Calculations on Ga2TeSe2 (P1) with mBEEF yield a calculated minimum direct energy gap of 1.646 eV.

Calculations on Al2Ga2SSe5 (P-3m1) with HSE12 (remark: doubtful) yield a calculated minimum direct energy gap of 1.091 eV.